Calculated properties

Task: estimate the LDA result for Cd incorporated on the In sublattice in HgInGaTe₄ (space group I4̄) (1/5 substitution) (remark: doubtful: it includes the strain energy of another functional's geometry).
Answer: substitution energy 0.56 eV

Q: What does MACE-MPA-0 (machine-learned potential) give for Te substituting for S in RbYOS (space group Pmm2) (1 in 8)?
A: The substitution energy is 1.21 eV.

Task: estimate the r2SCAN result for C incorporated on the N sublattice in hexagonal indium(III) nitride (1/18 substitution).
Answer: substitution energy 3.28 eV

Task: estimate the MACE-MPA-0 (machine-learned potential) result for Mn substituting for Hf in rock-salt HfC (space group Fm-3m) (1 in 16).
Answer: substitution energy 3.88 eV